First-principles data

| crystal | case | functional | remark | result |
|---|---|---|---|---|
| alpha-Ta$_2$C | (0001) in-plane biaxial strain of -2.4% | WC | doubtful | mean carrier speed at the Fermi energy 3.932 10⁵ m/s |
| B2 IrAl | - | DFT (PBE) | - | mean carrier speed at the Fermi energy 4.365 10⁵ m/s; Voigt–Reuss–Hill shear modulus 89.33 GPa; Young's modulus (Voigt–Reuss–Hill average) 237.2 GPa; C$_{11}$ 301.1 GPa; C$_{12}$ 194.3 GPa; C$_{44}$ 126.0 GPa |